{"formula": "Mg7Se8Zn", "sg": "Cmmm, #65", "xc": "MACE-MPA-0 (machine-learned potential)", "remark": "without LO-TO splitting", "top optical phonon [cm-1]": 299}
{"formula": "AsCl2CsSr2", "sg": "P-6m2, #187", "case": "+0.75% shear, axes [0001] and [1-100]", "xc": "PBEsol", "remark": "without LO-TO splitting", "top optical phonon [cm-1]": 184}
{"formula": "Al2As2B3P3", "sg": "Imm2, #44", "xc": "PET-MAD-S 1.6 (machine-learned potential)", "remark": "without LO-TO splitting", "top optical phonon [cm-1]": 712}
{"formula": "OPb", "case": "nanosheet, strained +0.5% along both in-plane axes", "xc": "PBEsol", "remark": "without LO-TO splitting", "top optical phonon [cm-1]": 475}
{"formula": "Al2GaN3", "sg": "P-3m1, #164", "case": "+1.2% (10-10) biaxial strain", "xc": "PBEsol", "remark": "without LO-TO splitting", "top optical phonon [cm-1]": 745}
{"formula": "Ba2FeNiO6", "sg": "P4/mmm, #123", "xc": "PET-OMat-S (machine-learned potential)", "remark": "without LO-TO splitting", "top optical phonon [cm-1]": 456}
{"formula": "Ge3N2O3", "sg": "Cmc21", "xc": "MACE-MPA-0 (machine-learned potential)", "remark": "without LO-TO splitting", "top optical phonon [cm-1]": 857}
{"formula": "BiLiSe2", "sg": "R-3m, #166", "xc": "PBEsol", "remark": "without LO-TO splitting", "top optical phonon [cm-1]": 230}
{"formula": "YPbPS", "sg": "P4/mmm", "case": "-1.5% biaxial strain in the (001) plane", "xc": "MACE-MPA-0 (machine-learned potential)", "remark": "without LO-TO splitting", "top optical phonon [cm-1]": 197}
{"formula": "BaPbHf2O6", "sg": "P4/mmm", "xc": "PBEsol", "remark": "without LO-TO splitting", "top optical phonon [cm-1]": 762}
{"formula": "N2S2Sc2Zr", "sg": "P-6m2, #187", "xc": "MACE-MPA-0 (machine-learned potential)", "remark": "without LO-TO splitting", "top optical phonon [cm-1]": 586}
{"formula": "CsCl-type RuSc", "xc": "PW91", "remark": "without LO-TO splitting", "top optical phonon [cm-1]": 216}
{"formula": "filled skutterudite EuP12Ru4", "xc": "MACE-MPA-0 (machine-learned potential)", "remark": "without LO-TO splitting", "top optical phonon [cm-1]": 408}
{"formula": "GaInO3", "sg": "R3c, #161", "xc": "PET-MAD-S 1.6 (machine-learned potential)", "remark": "without LO-TO splitting", "top optical phonon [cm-1]": 657}
{"formula": "Sb2Te3", "case": "nanosheet", "xc": "LDA", "remark": "without LO-TO splitting", "top optical phonon [cm-1]": 183}
{"formula": "Ba2O6RuTa", "sg": "P4/mmm, #123", "xc": "MACE-MPA-0 (machine-learned potential)", "remark": "without LO-TO splitting", "top optical phonon [cm-1]": 615}